Calculated properties

We ran r2SCAN meta-GGA on GaAlTi6C2 (Fm-3m, cubic) and found that its mean atomic volume is 14.4 Å³ per atom.